Computed values

DFT (PBE) run on SbNiO3 (R3), F substituting for O (site 2 of 2), 1 in 24 finished: substitutional energy = -0.44 eV
DFT (PBE) run on NbP (I41md), (110) slab, t_film = 4.7 Å (remark: doubtful: it includes the strain energy of another functional's geometry) finished: surface formation energy = 2.00 J/m2